SOGGA predicts that a neutral As vacancy (site 1 of 2) in Y6As3TeS2 (C2/m) (36-atom cell, from the pure elements) (remark: doubtful: it includes the strain energy of another functional's geometry) has a formation energy E_f of 3.80 eV.
MS-PBEl predicts that neutral Ga on the Ti site in TiGaF5 (C2/c) (28-atom supercell, referenced to the pure elements) (remark: doubtful: it includes the strain energy of another functional's geometry) has a formation energy E_f of 4.24 eV.
r²SCAN+D3(BJ)-ATM gives a neutral Sn-site vacancy (next to 6 Au) in AuCuSn2 (P-3m1) (36-atom supercell, referenced to the pure elements) (remark: doubtful) a formation energy E_f of 1.12 eV.
rev-vdW-DF2 gives the neutral P self-interstitial in tantalum phosphide (I41md) (36-atom simulation cell, P-rich chemical potentials) (remark: doubtful: it includes the strain energy of another functional's geometry) a formation energy E_f of 4.31 eV.
DFT (PBEsol) predicts that neutral H in an interstitial position in PtNi3Zn4 (Pmmm) (32-atom supercell, referenced to the pure elements) has a formation energy E_f of 0.28 eV.
HSE06+D3(BJ) predicts that neutral Hf on the Zr site in ordered Hf0.25Zr0.75Se2 (R-3m) (24-atom supercell, referenced to the pure elements) (remark: doubtful: it includes the strain energy of another functional's geometry) has a formation energy E_f of 0.04 eV.
r2SCAN meta-GGA predicts that a neutral Zr-site vacancy (site 2 of 5) in Mg3HfZr12 (P4/mmm) (32-atom supercell, referenced to the pure elements) has a formation energy E_f of 2.54 eV.
DFT (PBEsol) gives a neutral Pt-site vacancy in Co4PtNi (P6/mmm) (36-atom supercell, referenced to the pure elements) (remark: doubtful: a reported test of magnetic order or of stability may not show what is said of it) a formation energy E_f of 1.98 eV.
PET-OMat-S (machine-learned potential) predicts that neutral Al on the Sb site (site 3 of 3) in ordered In0.2Al0.8Sb (I-4m2) (30-atom supercell, referenced to the pure elements) has a formation energy E_f of 2.26 eV.
PET-OMat-S (machine-learned potential) predicts that a neutral Ga-site vacancy in Ba3Zn4Ga2 (C2/m) (27-atom supercell, referenced to the pure elements) has a formation energy E_f of 0.95 eV.
r²SCAN+SOC predicts that a neutral Hf-site vacancy (3-fold site) in Hf2Ti6C5 (Cm) (26-atom supercell, referenced to the pure elements) (remark: doubtful: it includes the strain energy of another functional's geometry) has a formation energy E_f of 4.26 eV.
SevenNet-l3i5 (machine-learned potential) predicts that a neutral Hg-site vacancy (site 2 of 2) in Cd4Hg2SSe5 (R3) (24-atom supercell, referenced to the pure elements) has a formation energy E_f of 1.84 eV.
HSE06 hybrid DFT gives a neutral Cd-site vacancy (site 3 of 5) in Cd5Hg2S6Se (Imm2) (28-atom supercell, referenced to the pure elements) (remark: doubtful: it includes the strain energy of another functional's geometry) a formation energy E_f of 4.99 eV.
GAM gives neutral Cu on the Zr site in CuMnZrS4 (Imma) (28-atom supercell, referenced to the pure elements) (remark: doubtful: it includes the strain energy of another functional's geometry) a formation energy E_f of 4.57 eV.
HSE06 hybrid DFT predicts that neutral Se on the Mg site (site 1 of 3) in Mg3S2Se (Cc) (48-atom supercell, referenced to the pure elements) has a formation energy E_f of 4.98 eV.
r2SCAN meta-GGA predicts that neutral Pt on the Cu site in Pt4Cu3 (R3) (28-atom simulation cell, Cu-rich chemical potentials) has a formation energy E_f of 0.45 eV.
r²SCAN+SOC predicts that neutral H in an interstitial position in Pt7Cu5 (Pmm2) (36-atom simulation cell, Cu-rich chemical potentials) (remark: doubtful: it includes the strain energy of another functional's geometry) has a formation energy E_f of 0.36 eV.
HSE06 hybrid DFT gives a neutral Zr-site vacancy (12-fold site) in Zr3Co4Ge2Si2 (Immm) (33-atom supercell, referenced to the pure elements) (remark: doubtful: it includes the strain energy of another functional's geometry) a formation energy E_f of 5.08 eV.
r2SCAN meta-GGA gives neutral Rh on the Cu site in Rh4CuZn3 (I4/mmm) (32-atom supercell, referenced to the pure elements) a formation energy E_f of 0.12 eV.
r2SCAN meta-GGA gives a neutral Rh vacancy in Mg2RhAu4 (I4/mmm) (28-atom cell, from the pure elements) a formation energy E_f of 1.45 eV.
optB88-vdW gives neutral Pd on the Ge site in Ca3PdGa3Ge2 (P31m) (54-atom supercell, referenced to the pure elements) (remark: doubtful: it includes the strain energy of another functional's geometry) a formation energy E_f of -0.39 eV.
r2SCAN meta-GGA gives a neutral O interstitial in Sr2Sc2O5 (C2/m) (36-atom cell, from the pure elements) a formation energy E_f of -0.28 eV.
MACE-MPA-0 (machine-learned potential) gives a neutral Hf-site vacancy (site 1 of 2) in Hf2Ta5MoC6 (P1) (28-atom supercell, referenced to the pure elements) a formation energy E_f of 4.28 eV.
r²SCAN+rVV10 predicts that a neutral Ti-site vacancy (site 3 of 3) in ZrTi5C6 (P-3m1) (48-atom supercell, referenced to the pure elements) (remark: doubtful: the cell's symmetry or starting geometry may have kept it from a lower structure) has a formation energy E_f of 9.81 eV.